Simulation summary

Calculations on isolated In atom on substrate-free 1H-TaS2 single layer with a through-thickness S divacancy, one S atom missing from each face at the same lateral site with rev-vdW-DF2 (remark: not checked against measurements; assumes that the spin changes freely) yield a through-sheet diffusion barrier from where the atom lands of 2.37 eV.